DFT results

CrB-type VB was studied in DFT (PBEsol), where its formation energy from the elements equals -0.91 eV per atom. Experimentally, VB (Cmcm) has a formation enthalpy of -138.49 kJ/mol (298 K).

rhombohedral PtTi$_{15}$C$_{10}$ in R3m was studied in DFT (PBEsol), where its near-Fermi-level density of states (DOS, window half-width ≈ 0.4 eV) equals 0.528 states/eV per atom.

YNbSn in P4/nmm was studied in HISS, where its near-Fermi-level density of states (DOS, window half-width ≈ 0.2 eV) equals 0.788 states/eV per atom.

Within DFT-LDA, a film, in (001) orientation, of Ni$_5$GeAs$_2$ (~11 Å thick, indexed on the ordered crystal's axes, outermost As replaced by Bi) is found to have an electron work function of 4.28 eV.

A film, in (001) orientation, of Pb$_2$O$_3$ (~9 Å thick, outermost Pb replaced by Ge) was studied in HSE06 hybrid DFT, where its calculated band-gap energy equals 0.46 eV.

the monoclinic VTiO$_4$(010) surface in P2$_1$/m (5.5 Å thick film) was studied in DFT (PBEsol), where its conduction band minimum below the vacuum level equals 4.85 eV.

Within r2SCAN meta-GGA, tetragonal HgLiFrS$_2$ in I-4m2 is found to have an a of 4.295 angstrom and a lattice parameter c of 14.50 angstrom.

the tetragonal Zn$_3$Cd$_2$S$_4$Se(100) surface in I-4m2 (7.9 Å thick film) was studied in HSE06 hybrid DFT, where its calculated band-gap energy equals 2.93 eV.

Within r2SCAN+SOC, the orthorhombic ZnRhCa(010) surface in Pnma (6.6 Å thick film) (remark: doubtful: it includes the strain energy of another functional's geometry) is found to have a surface energy of 1.09 J m-2.

Within MS-PBEl, a neutral Sr vacancy in Sr2Pt4Ga3Bi in C222 (30-atom cell, from the pure elements) (remark: doubtful: it includes the strain energy of another functional's geometry) is found to have a defect formation energy of 3.64 eV.

Within HSE06 hybrid DFT, tetragonal AlBAs$_2$ in P-4m2 is found to have a calculated band-gap energy of 1.30 eV.

the cubic InCuPtHf(110) surface in F-43m (6.8 Å thick film) was studied in DFT-LDA (remark: doubtful), where its near-Fermi-level density of states (DOS, window half-width ≈ 0.2 eV) equals 0.673 states/eV per atom.